DFT results

## GaAl₃N₃Sb in Cm
HSE06 results
E_f: -0.6 eV atom⁻¹

## Nb₃WTi₂C₆ in P3̄m1
HSE06 results
E_f: -0.7 eV atom⁻¹